DFT results

| Crystal | Symmetry | Method | Energy relative to wurtzite [meV per atom] |
|---|---|---|---|
| BeS | P42/mnm | rVV10 | 53.60 |